Computed values

| crystal | space group | case | theory | result | experiment |
|---|---|---|---|---|---|
| Li3Fe2MoO6 | C2/m | - | r2SCAN meta-GGA | mean atomic volume 9.2 Å3/atom | - |
| AsOCl3 | Pnma | - | r2SCAN+D4 | mean atomic volume 25.5 Å3/atom | - |
| NiCuAl2 | P4/mmm | - | the RPA on formation and cohesion (on PBEsol's orbitals) | E_f (RPA) -0.43 eV/atom | - |
| Ca4TiN4 | P-1 | - | r2SCAN meta-GGA | net magnetic moment μ 0.00 μ_B/atom | - |
| uranic oxide | Pnma | temperature: 1200 | PET-OMat corrected by r2SCAN, by classical dynamics at 300 K | coefficient of linear thermal expansion (CLTE) at 300 K from MD simulations using a DFT-corrected machine-learning potential -3.7 10⁻⁶/K | - |
| ordered Cs0.5Rb0.5F | Fm-3m | - | r2SCAN+rVV10 | net magnetic moment μ 0.00 μ_B/atom | - |
| Rb3As7 | Cm | - | r2SCAN+rVV10 | net magnetic moment μ 0.00 μ_B/atom | - |
| Na2C3O7 | C2 | - | HSE06 hybrid DFT | calculated band gap E_g 6.87 eV | - |
| CsLiFeS2 | C2/m | - | r2SCAN meta-GGA | net magnetic moment μ 0.00 μ_B/atom | - |
| La2ScMoO6 | P2_1/c | - | r2SCAN meta-GGA | mean atomic volume 13.3 Å3/atom | - |
| Eu4As2O | I4/mmm | - | r2SCAN meta-GGA | rigidity modulus 35 GPa; Young's modulus 87 GPa | - |
| Hf2(CN2)N2 | Immm | - | r2SCAN meta-GGA | calculated direct band gap 2.37 eV | - |
| K2CuAuBr6 | P2_1/c | gap: HSE06, wavelength: 1550, thickness: 500 | r2SCAN+rVV10 with independent particles and HSE06's gap, at long wavelengths | independent-particle refractive index in the long-wavelength limit 3.38; long-wavelength birefringence in the independent-particle approximation 1.978 | - |
| hexasodium disilicate | C2 | - | r2SCAN meta-GGA | net magnetic moment μ 0.00 μ_B/atom | - |
| Ca2MgCd3 | P63/mmc | - | r2SCAN meta-GGA | mean atomic volume 25.4 Å3/atom | - |
| Cs7Fe4As4I5 | P4/mmm | - | r2SCAN meta-GGA | D_calc 4.93 g/cm3; E_compound − E_competing phases 62 meV/atom; cohesive energy 3.09 eV/atom; D(E_F) 0.20 per eV per atom | - |
| KPdF3 | Fd-3m | - | r2SCAN meta-GGA | D_calc 3.97 g/cm3; cohesive energy 3.52 eV/atom | KPdF3 (orthorhombic, GdFeO3 type, Pnma): density 4.4 g/cm³ (calculated from X-ray cell) |
| AcAlF6 | R-3m | - | r2SCAN0 | calculated band gap E_g 11.37 eV | - |
| LuMg3 | R-3m | - | r2SCAN meta-GGA | mean atomic volume 24.1 Å3/atom | - |
| Tl2MnCrCl6 | P2_1/c | - | r2SCAN+U | mean atomic volume 25.4 Å3/atom | - |
| TiNbVSn | Pmmm | - | DFT (PBE) | net magnetic moment μ 0.00 μ_B/atom | - |
| Be3P4O13 | P41212 | - | r2SCAN meta-GGA | D_calc 2.41 g/cm3; E_compound − E_competing phases 21 meV/atom; cohesive energy 5.64 eV/atom | - |
| NbNS | R-3m | - | r2SCAN+rVV10 | mean atomic volume 15.4 Å3/atom | - |
| Y2PtAu4In | R3m | - | r2SCAN meta-GGA | net magnetic moment μ 0.00 μ_B/atom | - |